{"formula": "Sr2SnSe3", "sg": "Imm2, orthorhombic", "xc": "r2SCAN+rVV10", "volume per atom [Å3/atom]": 29.7}